Simulation summary

Calculations on neutral antisite indium on the hafnium sublattice (13-fold site) in Hf6PdIn2 (P-62m, No. 189) (supercell size: 27 atoms, reference: pure elements) with vdW-DF3-opt2 (remark: doubtful: it includes the strain energy of another functional's geometry) yield a defect formation energy of 0.31 eV.
Calculations on neutral antisite tantalum on the rhodium sublattice in TaRu2Rh (P4/mmm, No. 123) (supercell size: 32 atoms, reference: pure elements) with HSE06 (remark: doubtful: it includes the strain energy of another functional's geometry) yield a defect formation energy of 0.85 eV.
Calculations on a neutral Ni vacancy in SrNi2Al9 (P6/mmm) (24-atom cell, from the pure elements) with WC (remark: doubtful: it includes the strain energy of another functional's geometry) yield a defect formation energy of 1.93 eV.
Calculations on a neutral strontium vacancy in SrAgIn2 (Cmcm, No. 63) (supercell size: 32 atoms, reference: pure elements) with r2SCAN+SOC (remark: doubtful: it includes the strain energy of another functional's geometry) yield a defect formation energy of 2.38 eV.
Calculations on the neutral carbon self-interstitial in Ni3C (P6_322, No. 182) (nickel-rich, 24 atoms/cell) with PBEsol yield a defect formation energy of 1.00 eV.
Calculations on the neutral gallium self-interstitial in Ca2ZnGa4Al3 (P-4m2, No. 115) (supercell size: 30 atoms, reference: pure elements) with PBEsol yield a defect formation energy of 2.02 eV.
With r2SCAN, we obtain for a neutral copper vacancy in CuTiGe (P6_3mc, No. 186) (supercell size: 36 atoms, reference: pure elements) a defect formation energy of 0.19 eV.
Calculations on a neutral tellurium vacancy (6-fold site) in Ba2Bi2O2Te3 (C2/m, No. 12) (supercell size: 27 atoms, reference: pure elements) with r2SCAN+SOC (remark: doubtful: it includes the strain energy of another functional's geometry) yield a defect formation energy of 1.83 eV.
Calculations on a neutral ytterbium vacancy in YbRu2Ge2 (I4/mmm, No. 139) (supercell size: 25 atoms, reference: pure elements) with PBEsol yield a defect formation energy of 4.17 eV.
With vdW-DF2, we obtain for a neutral C vacancy in Ti2VCN2 (I4mm) (30-atom cell, from the pure elements) a defect formation energy of 0.97 eV.
Calculations on a neutral V vacancy in InVO4 (Pnc2) (24-atom cell, from the pure elements) with r2SCAN yield a defect formation energy of 15.63 eV.
Calculations on a neutral Mo vacancy (next to 8 Mo) in WMo8 (I4/mmm) (27-atom cell, W-rich) with BEEF-vdW (remark: doubtful: it includes the strain energy of another functional's geometry) yield a defect formation energy of 2.96 eV.
With r2SCAN+SOC, we obtain for neutral antisite tungsten on the aluminum sublattice (next to 8 Al, 2 Nb and 2 Ta) in TaNbWAl9 (Fmm2, No. 42) (supercell size: 36 atoms, reference: pure elements) (remark: doubtful: it includes the strain energy of another functional's geometry) a defect formation energy of 1.81 eV.
Calculations on a neutral silicon vacancy (site 1 of 2) in SnSi3C2Ge2 (Fmm2, No. 42) (supercell size: 32 atoms, reference: pure elements) with HSE06 (remark: doubtful: it includes the strain energy of another functional's geometry) yield a defect formation energy of 0.00 eV.
With r2SCAN, we obtain for a neutral Se-on-Te antisite (site 1 of 3) in Pb6SSe2Te3 (P3m1) (36-atom cell, from the pure elements) a defect formation energy of -0.32 eV.
Calculations on neutral antisite selenium on the sulfur sublattice (site 2 of 5) in a sheet of Hf2SnS5Se (supercell size: 27 atoms, reference: pure elements) with PBEsol yield a defect formation energy of 0.23 eV.
With LDA, we obtain for a neutral oxygen vacancy (next to 1 Mg and 3 Zn) in MgZnO2 (P-42_1m, No. 113) (supercell size: 32 atoms, reference: pure elements) (remark: doubtful: it includes the strain energy of another functional's geometry) a defect formation energy of 4.69 eV.
With rMS-RPBEl, we obtain for a neutral Pd vacancy in PdBiS (P213) (24-atom cell, from the pure elements) (remark: doubtful: it includes the strain energy of another functional's geometry) a defect formation energy of 1.00 eV.
With r2SCAN, we obtain for a neutral aluminum vacancy in YCuAl2 (C2/m, No. 12) (supercell size: 36 atoms, reference: pure elements) a defect formation energy of 2.14 eV.
Calculations on a neutral arsenic vacancy in ZnAs2 (I4_122, No. 98) (arsenic-rich, 24 atoms/cell) with WC yield a defect formation energy of 1.72 eV.
With LDA, we obtain for neutral antisite antimony on the tellurium sublattice (site 1 of 2) in La8SnSb3Te4 (R-3m, No. 166) (supercell size: 32 atoms, reference: pure elements) (remark: doubtful: it includes the strain energy of another functional's geometry) a defect formation energy of 0.70 eV.
With HSE06, we obtain for a neutral cadmium vacancy (site 1 of 3) in Cd3Zn2S4Te (Imm2, No. 44) (supercell size: 30 atoms, reference: pure elements) a defect formation energy of 2.35 eV.
With HSE06, we obtain for a neutral platinum vacancy (4-fold site) in Y2Pt3PdGe4 (P-4m2, No. 115) (supercell size: 30 atoms, reference: pure elements) (remark: doubtful: it includes the strain energy of another functional's geometry) a defect formation energy of 2.23 eV.
Calculations on neutral antisite tin on the germanium sublattice (site 1 of 12) in SnGe12Si (R3m, No. 160) (supercell size: 42 atoms, reference: pure elements) with LDA (remark: doubtful: it includes the strain energy of another functional's geometry) yield a defect formation energy of 0.36 eV.